First-principles data

## NaAlSiSe4 (I-4)
SevenNet-l3i5 (machine-learned potential) results
bulk elastic modulus: 23 GPa

## Hf2MoMn3 (R-3m)
MACE-MPA-0 (machine-learned potential) results
Hill shear modulus: 60.23 GPa
modulus of elasticity (Hill average): 162.6 GPa
C11: 271.8 GPa
C12: 132.6 GPa
C13: 133.1 GPa
C33: 285.2 GPa

## PdNO2F6 (Cmmm, No. 65)
SevenNet-0 (machine-learned potential) results
remark: doubtful: it includes the strain energy of another functional's geometry
formation enthalpy: -0.83 eV/atom

## Mn3AlTe6 (Pm, No. 6)
DFT-LDA results
net spin moment: 0.92 μB/atom

## MnH2 (I4/mmm), at 5 GPa
DFT (PBEsol) results
remark: not the ground state
dilatation ΔV/V: -3.558 %

## MgGeP2 (I-42d), +3% biaxial strain in the (001) plane
r2SCAN meta-GGA results
strong-absorption onset (α = 10 μm⁻¹): 2.462 eV
reflectance at 589 nm: 31.59 %
589 nm refractive index: 3.566
optical extinction coefficient at a wavelength of 589 nm: 0.019
193 nm refractive index: 1.698
optical extinction coefficient at a wavelength of 193 nm: 2.475

## Pt2Zn (P63/mmc, No. 194)
r2SCAN meta-GGA results
formation enthalpy: -0.35 eV/atom

## Cs2Li4Ac2BiSb3 (Cm, No. 8)
DFT (PBEsol) results
atomic volume: 33.0 Å³/atom

## 3C-SiC (F-43m), +1% biaxial strain in the (111) plane
DFT (PBEsol) results
length of lattice vector a: 4.382 Å
ρ: 3.165 g/cc
mean NN distance: 1.888 Å
shortest C nearest-neighbour distance: 1.888 Å
first-shell C bond distance (max.): 1.901 Å
out-of-plane strain normal to (111): -0.213 %
measured: unstrained SiC (β (3C), F-43m): density = 3.21 g/cm³ (293 K); unstrained SiC (β, F-43m): a = 4.358 Å

## Sr3ZrTi2O9 (P-3m1, No. 164)
rigid-ion Morse (force field) results
atomic volume: 12.8 Å³/atom

## C13H10N4O5 (C2, No. 5), +3% (010) biaxial strain, out-of-plane dimension fixed
HSE06+D3 results
mean NN distance: 1.148 Å
shortest C nearest-neighbour distance: 1.080 Å
first-shell C bond distance (max.): 1.459 Å

## Zr2Nb2CN (P3m1), on the lattice of Ta2Nb2CN
DFT (PBEsol) results
DOS within ~0.2 eV of E_F: 0.592 states/eV per atom

## MgCdSeTe (R3m, No. 160), +1% (10-10) biaxial strain
DFT (PBEsol) results
E_strain: 1.038 meV atom⁻¹
direction-averaged in-plane stress σ_ip (positive for tension): 0.608 GPa

## NaLiZnTe2 (P3m1, No. 156), +3% (0001) biaxial strain, out-of-plane dimension fixed
HSE06 hybrid DFT results
theoretical minimum direct band gap: 1.564 eV
hole conductivity effective mass (directional harmonic mean): 0.431 m_e
E_strain: 11.54 meV atom⁻¹
direction-averaged in-plane stress σ_ip (positive for tension): 2.061 GPa

## BiFeO3 (P4mm), +2.4% uniaxial strain along [110]
PBEsol+SOC results
largest single-site spin moment (m_max): 3.678 μB
largest single-atom μ_orb (magnitude): 0.023 μB
measured: unstrained BiFeO3 (R3c): ordered moment = 3.75 μB (for Fe)

## Cs3RhO4 (I4/mmm)
AM05 results
DOS within ~0.2 eV of E_F: 0.608 states/eV per atom
spin polarization around the Fermi energy: 99.34 %
largest single-site spin moment (m_max): 0.898 μB

## BaPb3 (R-3m)
MS2 results
DOS within ~0.4 eV of E_F: 0.493 states/eV per atom

## Zn6SSe2Te3 (Pm)
PET-OMat-S (machine-learned potential) results
Hill shear modulus: 24.56 GPa
modulus of elasticity (Hill average): 63.19 GPa
ν_H: 0.286
aggregate compressional wave velocity V_P: 3.984 km/s
shear sound speed (polycrystalline): 2.180 km/s
Debye temperature from elastic wave velocities: 244.8 K

## BaIn6Si2 (P4/mmm, No. 123)
PET-OMAD-S (machine-learned potential) results
C44: 11.60 GPa
ν_H: 0.411
aggregate compressional wave velocity V_P: 2.891 km/s
shear sound speed (polycrystalline): 1.122 km/s
Debye temperature from elastic wave velocities: 129.0 K

## Ba3FeSn2O9 (P-3m1, No. 164), under uniaxial strain of -1.6% in the [11-20] direction
DFT (PBEsol) results
atomic volume: 13.3 Å³/atom

## MnTe (P63/mmc), +1% biaxial strain in the (0001) plane
DFT-LDA results
net spin moment: 0.00 μB/atom

## Mg2CrTaN4 (P2/m, No. 10), under uniaxial strain of -1.5% in the [100] direction
HSE06 hybrid DFT results
theoretical bandgap: 1.59 eV

## hcp Ti, +2.25% [0001]/[11-20] shear strain
SG4 results
remark: doubtful: the average over energy may be far from the value at the Fermi level itself, and can even change the other way
DOS within ~0.2 eV of E_F: 1.123 states/eV per atom

## PdNi5 (P-62m, No. 189)
HLE17 results
DOS within ~0.2 eV of E_F: 1.532 states/eV per atom
spin polarization around the Fermi energy: -84.08 %
largest single-site spin moment (m_max): 0.656 μB

## AlGaTeSSe (Pc, No. 7), +1.12% [100]/[010] shear strain
r2SCAN meta-GGA results
mean NN distance: 2.380 Å
shortest Al nearest-neighbour distance: 2.271 Å
first-shell Al bond distance (max.): 2.669 Å

## SrRuO3 (Imma, No. 74)
BLYP results
net spin moment: 0.38 μB/atom
measured: SrRuO3 (orthorhombic perovskite, Pnma): saturation moment per atom = 0.28 μB

## CoSbTe (Pmn21, No. 31)
HSE06 hybrid DFT results
remark: doubtful: it includes the strain energy of another functional's geometry
formation enthalpy: -0.23 eV/atom

## C4H20B4Br2N2O6 (P-1), at 3 GPa
r²SCAN+D3(BJ) results
remark: doubtful
hole conductivity effective mass (directional harmonic mean): 3.869 m_e

## IrPt2AgAl4 (Pmmm, No. 47)
r2SCAN meta-GGA results
DOS within ~0.2 eV of E_F: 0.351 states/eV per atom

## W2Fe3Sb (P63/mmc, No. 194)
DFT (PBEsol) results
net spin moment: 0.68 μB/atom

## Ni6Cu2Sn4BiSb (P1, No. 1)
HSE06 hybrid DFT results
remark: doubtful: it includes the strain energy of another functional's geometry
formation enthalpy: -0.13 eV/atom

## InAl3As4 (Fmmm, No. 69)
TASK results
DOS within ~0.4 eV of E_F: 0.319 states/eV per atom